DFT results

r2SCAN+SOC predicts that rhombohedral YLu$_{2}$AlN$_{4}$ in R3m has a directionally averaged hole effective mass (harmonic mean) of 0.398 m₀.
LDA (VWN) gives cubic KLaTi$_{2}$O$_{6}$ in Fm$\bar{3}$m (remark: doubtful) a directionally averaged hole effective mass (harmonic mean) of 1.203 m₀.
vdW-DF-cx gives rhombohedral CaAl$_{2}$SnO$_{6}$ in R32 (at 10 GPa) (remark: doubtful) a directionally averaged hole effective mass (harmonic mean) of 1.903 m₀.
AM05 gives orthorhombic Pb$_{2}$BiNbO$_{6}$ in Amm2 a directionally averaged hole effective mass (harmonic mean) of 0.609 m₀.